At the r2SCAN level, α-Al2O3 (space group R-3c) shows a root mean square displacement (RMSD) of oxygen atoms along a single axis at 0 K of 4.7 pm, a root mean square displacement (RMSD) of oxygen atoms along a single axis at room temperature of 5.6 pm, a root mean square displacement (RMSD) of aluminum atoms along a single axis at 0 K of 4.1 pm and a root mean square displacement (RMSD) of aluminum atoms along a single axis at room temperature of 5.3 pm.

According to r2SCAN, stannite ZnCu2GeS4 (space group I-42m, #121) has a root mean square displacement (RMSD) of sulfur atoms along a single axis at 0 K of 4.9 pm, a root mean square displacement (RMSD) of sulfur atoms along a single axis at room temperature of 8.8 pm, a root mean square displacement (RMSD) of copper atoms along a single axis at 0 K of 5.2 pm, a root mean square displacement (RMSD) of copper atoms along a single axis at room temperature of 11.6 pm, a root mean square displacement (RMSD) of zinc atoms along a single axis at 0 K of 4.8 pm and a root mean square displacement (RMSD) of zinc atoms along a single axis at room temperature of 10.3 pm.

According to r2SCAN, SnZnAsP (space group I2_12_12_1, #24) has a root mean square displacement (RMSD) of tin atoms along a single axis at 0 K of 3.8 pm and a root mean square displacement (RMSD) of tin atoms along a single axis at room temperature of 9.1 pm.

At the r2SCAN level, tetragonal YOF shows a root mean square displacement (RMSD) of oxygen atoms along a single axis at 0 K of 5.2 pm, a root mean square displacement (RMSD) of oxygen atoms along a single axis at room temperature of 7.3 pm, a root mean square displacement (RMSD) of fluorine atoms along a single axis at 0 K of 6.4 pm, a root mean square displacement (RMSD) of fluorine atoms along a single axis at room temperature of 10.3 pm, a root mean square displacement (RMSD) of yttrium atoms along a single axis at 0 K of 3.4 pm and a root mean square displacement (RMSD) of yttrium atoms along a single axis at room temperature of 6.4 pm.

At the r2SCAN level, In2ZnSe3S (space group P1, #1) shows a root mean square displacement (RMSD) of indium atoms along a single axis at 0 K of 4.2 pm and a root mean square displacement (RMSD) of indium atoms along a single axis at room temperature of 11.4 pm.

According to r2SCAN, chalcopyrite AgGaSe2 (space group I-42d) has a root mean square displacement (RMSD) of gallium atoms along a single axis at 0 K of 4.5 pm, a root mean square displacement (RMSD) of gallium atoms along a single axis at room temperature of 11.4 pm, a root mean square displacement (RMSD) of selenium atoms along a single axis at 0 K of 4.5 pm, a root mean square displacement (RMSD) of selenium atoms along a single axis at room temperature of 12.4 pm, a root mean square displacement (RMSD) of silver atoms along a single axis at 0 K of 5.6 pm and a root mean square displacement (RMSD) of silver atoms along a single axis at room temperature of 18.4 pm.

At the r2SCAN level, Zn3MgS4 (space group I-42m, #121) shows a root mean square displacement (RMSD) of magnesium atoms along a single axis at 0 K of 5.8 pm, a root mean square displacement (RMSD) of magnesium atoms along a single axis at room temperature of 10.3 pm, a root mean square displacement (RMSD) of sulfur atoms along a single axis at 0 K of 5.0 pm, a root mean square displacement (RMSD) of sulfur atoms along a single axis at room temperature of 9.1 pm, a root mean square displacement (RMSD) of zinc atoms along a single axis at 0 K of 4.7 pm and a root mean square displacement (RMSD) of zinc atoms along a single axis at room temperature of 10.2 pm.

At the r2SCAN level, VInO4 (space group Cmcm, #63) shows a root mean square displacement (RMSD) of oxygen atoms along a single axis at 0 K of 5.9 pm, a root mean square displacement (RMSD) of oxygen atoms along a single axis at room temperature of 9.5 pm, a root mean square displacement (RMSD) of vanadium atoms along a single axis at 0 K of 3.8 pm, a root mean square displacement (RMSD) of vanadium atoms along a single axis at room temperature of 7.3 pm, a root mean square displacement (RMSD) of indium atoms along a single axis at 0 K of 3.5 pm and a root mean square displacement (RMSD) of indium atoms along a single axis at room temperature of 7.8 pm.

At the r2SCAN level, In4Cu3AgTe8 (space group P1, #1) shows a root mean square displacement (RMSD) of tellurium atoms along a single axis at 0 K of 4.1 pm and a root mean square displacement (RMSD) of tellurium atoms along a single axis at room temperature of 11.5 pm.

According to r2SCAN, ScCuBaTe3 (space group Cmcm, #63) has a root mean square displacement (RMSD) of barium atoms along a single axis at 0 K of 4.2 pm and a root mean square displacement (RMSD) of barium atoms along a single axis at room temperature of 11.6 pm.

According to r2SCAN, Cu2BaTe2 (space group Pnma, #62) has a root mean square displacement (RMSD) of copper atoms along a single axis at 0 K of 5.5 pm, a root mean square displacement (RMSD) of copper atoms along a single axis at room temperature of 13.9 pm, a root mean square displacement (RMSD) of tellurium atoms along a single axis at 0 K of 3.9 pm, a root mean square displacement (RMSD) of tellurium atoms along a single axis at room temperature of 10.1 pm, a root mean square displacement (RMSD) of barium atoms along a single axis at 0 K of 4.1 pm and a root mean square displacement (RMSD) of barium atoms along a single axis at room temperature of 10.7 pm.

According to r2SCAN, AlGaP2 (space group R3m, #160) has a root mean square displacement (RMSD) of aluminum atoms along a single axis at 0 K of 5.1 pm, a root mean square displacement (RMSD) of aluminum atoms along a single axis at room temperature of 8.4 pm, a root mean square displacement (RMSD) of phosphorus atoms along a single axis at 0 K of 4.7 pm, a root mean square displacement (RMSD) of phosphorus atoms along a single axis at room temperature of 8.0 pm, a root mean square displacement (RMSD) of gallium atoms along a single axis at 0 K of 4.2 pm and a root mean square displacement (RMSD) of gallium atoms along a single axis at room temperature of 8.4 pm.

According to r2SCAN, BaZrB2O6 (space group R-3, #148) has a root mean square displacement (RMSD) of boron atoms along a single axis at 0 K of 5.4 pm, a root mean square displacement (RMSD) of boron atoms along a single axis at room temperature of 8.8 pm, a root mean square displacement (RMSD) of oxygen atoms along a single axis at 0 K of 6.4 pm, a root mean square displacement (RMSD) of oxygen atoms along a single axis at room temperature of 12.1 pm, a root mean square displacement (RMSD) of zirconium atoms along a single axis at 0 K of 3.5 pm and a root mean square displacement (RMSD) of zirconium atoms along a single axis at room temperature of 7.9 pm.

At the r2SCAN level, Be2Pr2GeO7 (space group P-42_1m, #113) shows a root mean square displacement (RMSD) of beryllium atoms along a single axis at 0 K of 5.9 pm, a root mean square displacement (RMSD) of beryllium atoms along a single axis at room temperature of 7.4 pm, a root mean square displacement (RMSD) of oxygen atoms along a single axis at 0 K of 5.4 pm, a root mean square displacement (RMSD) of oxygen atoms along a single axis at room temperature of 7.6 pm, a root mean square displacement (RMSD) of germanium atoms along a single axis at 0 K of 3.3 pm and a root mean square displacement (RMSD) of germanium atoms along a single axis at room temperature of 5.8 pm.

At the r2SCAN level, BaSrMgTeO6 (space group F-43m) shows a root mean square displacement (RMSD) of tellurium atoms along a single axis at 0 K of 2.7 pm, a root mean square displacement (RMSD) of tellurium atoms along a single axis at room temperature of 5.0 pm, a root mean square displacement (RMSD) of barium atoms along a single axis at 0 K of 3.3 pm and a root mean square displacement (RMSD) of barium atoms along a single axis at room temperature of 6.7 pm.

According to r2SCAN, BiInSe3 (space group R3m) has a root mean square displacement (RMSD) of selenium atoms along a single axis at 0 K of 4.6 pm, a root mean square displacement (RMSD) of selenium atoms along a single axis at room temperature of 12.3 pm, a root mean square displacement (RMSD) of indium atoms along a single axis at 0 K of 4.5 pm, a root mean square displacement (RMSD) of indium atoms along a single axis at room temperature of 13.6 pm, a root mean square displacement (RMSD) of bismuth atoms along a single axis at 0 K of 3.7 pm and a root mean square displacement (RMSD) of bismuth atoms along a single axis at room temperature of 12.4 pm.